compound & symmetry & system & method & remark & result \\
\hline
SrCu₂Sn & P6₃/mmc & - & PBEsol & without LO-TO splitting & ω_max(Γ) 210 1/cm \\
W₇Ni₆ & R3̄m & (101̄1) slab, slab thickness = 8.1 Å & PBEsol & - & specific surface energy 3.31 J m-2 \\